With GFN1-xTB (tight binding), we obtain for GeSi3 (P-4m2) a cell volume per atom of 22.6 A^3/atom. Calculations on Li3SiF7 (Cm, #8) with GW (G0W0 from r²SCAN) yield a calculated band-gap energy of 12.21 eV. Calculations on Nb3CuAu2Zn6 (Cmmm, #65) (under uniaxial strain of -2.4% in the [010] direction) with r²SCAN yield a largest Cu–ligand distance in the first coordination shell of 2.764 Å and a mean lateral strain ε_lat of 1.028 %. With PBEsol, we obtain for Nb4Mn (I4/m) (+3% biaxial strain in the (001) plane) a min. optical phonon freq. at Γ (imag. as negative) of 149.5 cm^-1.